Calculated properties

HgCN5H2 [P21/c] was studied in HSE06 hybrid DFT, where its calculated energy band gap equals 4.5 eV.